Simulation summary

Within r²SCAN with HSE06 band edges, a substitutional Au impurity at the Zr site in ZrSiO4 (zirconium orthosilicate) (space group I41/amd) (remark: such peaks were too low in GaN) is found to have a PL peak position for radiative electron capture by the -1 charge state of 2.58 eV.

A substitutional Sn impurity at the Al site in magnesium aluminum oxide spinel was studied in r²SCAN with HSE06 band edges (remark: such peaks were too low in GaN; this method missed its lab check on levels), where its PL band maximum ħω_max for radiative capture of a VBM hole in charge state -1 equals 3.73 eV.

A Ta interstitial in cubic scandia (space group Ia-3) was studied in r²SCAN with HSE06 band edges (remark: a lower state may be missing; an unsure finite-size correction; such peaks were too low in GaN), where its PL peak position for radiative electron capture by the +5 charge state equals 2.20 eV.

Within r²SCAN+rVV10 with HSE06 band edges, a substitutional Rh impurity at the Cd site in wurtzite cadmium selenide (space group P63mc) (remark: such peaks were too low in GaN) is found to have a PL peak position for radiative electron capture by the +1 charge state of 0.88 eV.

A substitutional Pb impurity at the Ge site in alpha-quartz germania was studied in r²SCAN with HSE06 band edges (remark: such peaks were too low in GaN), where its PL band maximum ħω_max for radiative capture of a VBM hole in charge state -2 equals 2.81 eV.

A substitutional Br impurity at the O site in ordered Hf0.5Zr0.5O2 (space group P21) (ordered alloy structure, 2a position with a local environment of 2 Zr, 1 Hf and 1 O, site–neighbour distances averaging 2.21 Å) was studied in r²SCAN with HSE06 band edges + a polaron self-interaction correction (remark: such peaks were too low in GaN; this method missed its lab check on levels), where its PL band maximum ħω_max for radiative capture of a VBM hole in charge state 0 equals 4.08 eV.

A substitutional Sr impurity at the Ga site in ordered Ga0.25Al0.75P (space group P-43m) (atomically ordered alloy) was studied in r²SCAN with HSE06 band edges (remark: such peaks were too low in GaN; this method missed its lab check on levels), where its PL peak position for radiative electron capture by the 0 charge state equals 1.29 eV.

Within r²SCAN with HSE06 band edges + a polaron self-interaction correction, a substitutional Be impurity at the Y site in yttrium aluminum garnet (Y3Al5O12) (remark: such peaks were too low in GaN; this method missed its lab check on levels) is found to have a PL peak position for radiative electron capture by the 0 charge state of 2.98 eV.

A Pt interstitial in orthorhombic PZO was studied in r²SCAN with HSE06 band edges (remark: a lower state may be missing; such peaks were too low in GaN), where its PL band maximum ħω_max for radiative capture of a VBM hole in charge state +1 equals 0.95 eV.

Within r²SCAN with HSE06 band edges, a substitutional Ir impurity at the Sc site in ordered Sc0.125Al0.875N (space group Cm) (atomically ordered alloy) (remark: such peaks were too low in GaN) is found to have a PL band maximum ħω_max for radiative capture of a VBM hole in charge state 0 of 2.17 eV.

Within r²SCAN with HSE06 band edges, a Pt interstitial in cubic gallium(III) phosphide (remark: a lower state may be missing; such peaks were too low in GaN) is found to have a PL peak position for radiative electron capture by the +1 charge state of 1.59 eV.

A Pt interstitial in wurtzite beryllia was studied in r²SCAN with HSE06 band edges (remark: a lower state may be missing; such peaks were too low in GaN), where its PL peak position for radiative electron capture by the +1 charge state equals 4.82 eV.